DFT results

[r²SCAN] monoclinic V₃C₂ [P2₁/m]: ħω_p (intraband, unscreened) = 3.43 eV, minimum unscreened ħω_p over polarizations = 2.94 eV, lowest plasmon energy = 12.43 eV, solar energy absorption of an opaque layer = 42 %, visible light transmittance of a 10 nm film = 21 %, width of the hyperbolic region = 0.00 eV
[r2SCAN+rVV10] monoclinic RbTl₂NpCl₈ [P2/m]: net magnetization = 0.063 T, Fermi-level spin polarization = 84 %